First-principles data

gold Σ5(310) tilt boundary with hafnium as a segregated impurity by VASP (PBEsol) -> boundary energy 0.285 J/m², work of separation 2.08 J/m², segregation energy of the least bound solute -0.421 eV, boundary expansion 1.12 Å
Cu Σ5(210) GB + 2B by VASP (PBEsol) -> boundary energy -0.687 J/m², segregation energy -1.53 eV per solute, boundary expansion 0.550 Å